First-principles data

[HSE06//r2SCAN+rVV10] mixed H/F-terminated Si(110), made from the one-H-per-top-Si-atom surface by replacing 2.4 H per nm² with F, 1.25 nm² cell (remark: r2SCAN+rVV10 missed its lab check on level shifts): valence band maximum of the slab's upper half relative to vacuum = -5.49 eV, LUMO level of the upper half of the slab relative to vacuum = -3.85 eV